Simulation summary

PdNi$_2$Y$_6$ (Immm)
functional: DFT-r2SCAN
orbital-resolved DOS at E$_F$ for Y 4d (eV⁻¹ per Y atom): 0.91
orbital-resolved DOS at E$_F$ for Ni 3d (eV⁻¹ per Ni atom): 0.29
orbital-resolved DOS at E$_F$ for Pd 4d (eV⁻¹ per Pd atom): 0.16

AmBiBa$_2$O$_6$ (C2/m)
functional: r²SCAN shifted to the HSE06 gap
a-axis refractive index at 589 nm: 2.69
index of refraction for b-polarized light (589 nm): 2.88
refractive index n for 589 nm light polarised normal to (001): 4.51

V$_2$MnBaLi$_2$O$_8$ (P$\bar{3}$)
functional: r²SCAN+U
V-site V$_{zz}$: 1.74 ×10²¹ V/m²
asymmetry parameter of the electric field gradient at V: 0.00
magnitude of the V quadrupole coupling constant: 2.19 MHz
highest zero-field quadrupole resonance frequency of the V nuclei: 0.470 MHz

Bi$_2$Ca$_2$Sr (P$\bar{3}$m1)
functional: r²SCAN+rVV10
minimum Ca–Bi interatomic distance: 3.15 Å
minimum Sr–Bi interatomic distance: 3.54 Å